Simulation summary

We ran RPBE//r2SCAN+rVV10 on the reaction CH3* + H* → CH4(g) (recombinative desorption) at the two atoms of one dimer (Si-CH3 and Si-H) on otherwise passivated Si(001)-(2×1):Cl surface (simulation cell of area 2.36 nm²) (remark: r2SCAN+rVV10 missed its lab check on barriers; the reference surface relaxed to a lower form) and found that its activation barrier is 2.70 eV and its reverse barrier (from the adsorbed products) is 1.10 eV.

When the NH2⁻ + MoF fragmentation channel in DEA to gaseous MoF(NH2) is calculated with B2GP-PLYP-D3(BJ)//ωB97X-D3(BJ) (remark: not checked against measurements), the thermochemical threshold energy at 0 K is 2.91 eV.

When Ga2Li3 in R-3m, No. 166 (r2SCAN-relaxed structure) is calculated with r2SCAN+SOC + Boltzmann transport with a constant mean free path (remark: the same calculation in r2SCAN missed its lab check), the ordinary weak-field Hall coefficient at 295 K (negative if electron-like) (field along a) is 2.02 ×10⁻¹⁰ m³/C, the ordinary weak-field Hall coefficient at 295 K (negative if electron-like) (field along c) is 5.54 ×10⁻¹⁰ m³/C and the ordinary weak-field Hall coefficient at 295 K (negative if electron-like) (averaged over directions) is 3.19 ×10⁻¹⁰ m³/C.

We ran scalar-relativistic CCSD(T) on an isolated system of one neutral gallium atom and one neutral tin atom (zero of energy at infinitely separated atoms, lowest electronic state obtained) (remark: not checked against measurements) and found that its interaction energy (2.4 Å apart) is -1.800 eV.

We ran r2SCAN ΔSCF on r2SCAN+rVV10 geometries on a C atom (in CH3; bonded to 3 H, and to 3 W of the surface) of the adsorbed product of the step SiMe3* → SiMe2* + Me* (earlier: SiMe3(NMe2) dissociates at its bond to NMe2) on bare W(110) (coverage 0.88 per nm²) (remark: not checked against measurements; the product may have lower forms) and found that its core-level C 1s binding-energy shift (relative to C bonded to 3 H and Si in gaseous SiMe3(NMe2), after adding the adsorbate-free surface's work function) is -0.25 eV, its initial-state part of the C 1s shift (relative to C bonded to 3 H and Si in gaseous SiMe3(NMe2), after adding the adsorbate-free surface's work function) is 2.95 eV and its final-state (screening) part of the C 1s shift (relative to C bonded to 3 H and Si in gaseous SiMe3(NMe2), after adding the adsorbate-free surface's work function) is -3.20 eV.

When SrPd2Sb2 in P4/nmm (r2SCAN structure) is calculated with r2SCAN+SOC + Boltzmann transport with a constant relaxation time (remark: the same calculation in r2SCAN missed its lab check on Hall coefficients for a constant mean free path; so anisotropic that a polycrystal's value can lie far from the mean), the ordinary weak-field Hall coefficient at 295 K (negative if electron-like) (field along a) is 4.38 ×10⁻¹⁰ m³/C, the ordinary weak-field Hall coefficient at 295 K (negative if electron-like) (field along c) is -1.57 ×10⁻¹⁰ m³/C and the ordinary weak-field Hall coefficient at 295 K (negative if electron-like) (averaged over directions) is 2.40 ×10⁻¹⁰ m³/C.

When O-site N in amorphous In-Ga mixed oxide ([In]:[Ga] = 3:1) (O site, originally CN = 3 with r(O–Ga) = 1.93, 1.93 Å and r(O–In) = 2.13 Å, EC − EF = 0, w.r.t. ½N2 and ½O2) is calculated with DD-PBE0 (remark: a learned potential made the glass; not checked against measurements, and a related check on crystals missed; a single hole may be bound too weakly; one site in one model), the formation energy (charge 0) is 4.52 eV.

We ran ωB97M-V//ωB97X-D3(BJ) on the gas-phase dissociation AlCl3⁺ → AlCl2⁺ + Cl (remark: not checked against measurements) and found that its dissociation energy at 0 K is 1.36 eV.

We ran HSE06 on one extra H2O molecule (intact or dissociated into two OH groups) in a-InGaZnO4 (cooling rate 270 K/ps) (mean over sites beside voids, Fermi level at the conduction band minimum, against water vapour) (remark: a learned potential made the glass; not checked against measurements, and a related check on crystals missed; without dispersion) and found that its formation energy (charge 0, as two hydroxyls) is -1.36 eV and its formation energy (charge 0, as a whole molecule) is -0.67 eV.

When the copper adatom on the aluminum/copper-terminated (001) face of CuAl (C2/m) (lowest-energy termination of the ideal cut, indices refer to the β = 125° cell) is calculated with PBEsol + transition-state theory with r2SCAN vibrations (remark: the same calculation in r2SCAN missed its lab check on pure metals' adatoms), the log10 of the defect's own diffusion coefficient in cm²/s at 300 °C (across [0-10]) is -12.6, the log10 of the surface mass-transport diffusivity δD in cm³/s at 100 °C (across [0-10], stoichiometric crystal) is -37.7, the log10 of the surface mass-transport diffusivity δD in cm³/s at 300 °C (across [0-10], stoichiometric crystal) is -27.7 and the log10 of the surface mass-transport diffusivity δD in cm³/s at 400 °C (across [0-10], stoichiometric crystal) is -24.9.

When an O atom (bonded to 4 Al at 1.82 to 2.08 Å; 3.1 Å into the amorphous Al2O3 from the electrode's outer plane) in a stack of amorphous Al2O3 film between (110)-oriented molybdenum electrodes is calculated with PBEsol ΔSCF on r2SCAN geometries (remark: atoms' shifts narrowly missed their lab check; one small model of the interface; the stack has a lower, rebuilt form; the oxide's binding energies are probably too high), the core-level O 1s binding energy (from the Fermi level, calibrated to one measured line) is 531.56 eV.

We ran LAK + Landauer transport on the Σ21 (4-21)[11-2] symmetric tilt grain boundary in fluorite NiSi2 (remark: the same calculation in r2SCAN missed its lab check on pure metals' clean boundaries) and found that its specific resistance is 3.79 fΩ m², its mean electron reflection probability is 66.5 % and its Landauer conductance per area is 0.1753 ×10¹⁵ S/m².